crystal & space group & method & remark & result \\
\hline
Na4PmTb3Te8 & R-3m & r2SCAN+rVV10 shifted to the HSE06 gap & - & ordinary-ray index of refraction at a wavelength of 589 nm 3.12; index of refraction along c at a wavelength of 589 nm 2.78 \\
GdNiIn & P-62m & DFT (r2SCAN) & metallic, and in good metals electrons carry most of the heat & carrier thermal conductivity LσT at 300 K calculated with PBEsol 15 W/mK; B/G ratio 2.39; P-wave velocity VP 3.95 km/s; sound velocity vT (shear mode) 2.05 km/s; average acoustic velocity 2.29 km/s; θ_Debye 250 K; κL,min 0.60 W/mK \\
CoPuO4(OH)2 & P-1 & r2SCAN+U & - & me* at 17° from b 1.9 m₀; electron mass 11° off the c-axis 4.0 m₀; effective mass of electrons at an angle of 4° to the normal of the (100) plane 47 m₀ \\
Rb3PbCr2Cl9 & C2 & r2SCAN+U+rVV10 shifted to the HSE06 gap & - & static refractive index n(0) 1.84; clamped-ion dielectric permittivity ε(∞) 3.40; n(589 nm) 1.95; static electronic birefringence 0.055; Δn at 589 nm 0.102; photon energy at which the direct absorption coefficient reaches 1 μm⁻¹ 2.54 eV \\
Cs4AsF & C2/c & r2SCAN+rVV10 & - & mean Cs Bader volume 45.2 Å3; mean As Bader volume 59.5 Å3; mean F Bader volume 19.4 Å3 \\
Fe5IrAl6 & Cmmm & DFT (r2SCAN) & - & elastic tensor component C11 290 GPa; elastic tensor component C12 81.8 GPa; elastic tensor component C13 110 GPa; elastic tensor component C22 292 GPa; elastic tensor component C23 112 GPa; elastic tensor component C33 198 GPa \\
SrAg3Ge & P4/nmm & DFT (r2SCAN) & - & width of the hyperbolic frequency range 0.00 eV; mean imaginary dielectric constant ε₂ due to interband transitions at wavelengths of 800 to 2500 nm 24 \\
Y3CoIn & P-1 & DFT (r2SCAN) & - & volume per atom 26 Å3/atom \\
Ti3PtC & R-3c & DFT (r2SCAN) & - & E_f -0.9 eV atom⁻¹ \\
C5H13N3O4S & P-1 & r2SCAN+rVV10 & - & average net Bader charge per C atom 0.66 e; average net Bader charge per H atom 0.43 e; average net Bader charge per O atom -1.29 e; average net Bader charge per N atom -1.33 e; average net Bader charge per S atom 0.17 e \\
LaAg2Al2 & I4/mmm & DFT (r2SCAN) & - & NN Al–Al separation 2.57 angstrom; shortest Ag–Al distance 2.63 angstrom; shortest La–Al distance 3.45 angstrom \\
AgRhS2 & R3m & DFT (r2SCAN) & - & principal EFG component Vzz at the Ag site -11.8 ×10²¹ V/m²; electric field gradient asymmetry η at the silver nucleus 0.00; principal EFG component Vzz at the Rh site 3.86 ×10²¹ V/m²; electric field gradient asymmetry η at the rhodium nucleus 0.00 \\